a pseudomorphic Pt overlayer on Ta(110) was studied in rev-vdW-DF2 (remark: the same calculation in r2SCAN+rVV10 missed its lab check on wetting), where its energy cost per film atom of growing monolayer 1 from strain-free bulk metal (negative when wetting is favoured) equals -1.24 eV, its differential formation energy per atom of monolayer 2 (reference: unstrained bulk metal) equals 0.36 eV, its differential formation energy per atom of monolayer 3 (reference: unstrained bulk metal) equals 0.21 eV, its change in surface energy on adding the first monolayer, relative to the bulk metal equals -2.59 J/m^2 and its energy per film atom to move the first monolayer from on top of the substrate to just below its top layer equals 0.64 eV.
Within rev-vdW-DF2, a pseudomorphic Ta overlayer on Mo(110) (remark: the same calculation in r2SCAN+rVV10 missed its lab check on wetting) is found to have an energy cost per film atom of growing monolayer 1 from strain-free bulk metal (negative when wetting is favoured) of -0.26 eV, a differential formation energy per atom of monolayer 2 (reference: unstrained bulk metal) of -0.05 eV, a differential formation energy per atom of monolayer 3 (reference: unstrained bulk metal) of 0.07 eV, a change in surface energy on adding the first monolayer, relative to the bulk metal of -0.59 J/m^2, an E_b(1 ML) = (E_slab + N E_atom − E_ML/slab)/N of 8.51 eV and an energy per film atom to move the first monolayer from on top of the substrate to just below its top layer of -0.01 eV.